tetragonal Mn₂RhAu [#129] by DFT-r2SCAN -> net spin moment 0.00 μB/atom